First-principles data

According to r²SCAN, CuCo$_2$Ni (Pmm2) has a net spin moment of 1.08 μ_B/atom.
At the RPBE level, MnTe (I-4m2) (at 3 GPa) shows a net spin moment of 0.00 μ_B/atom.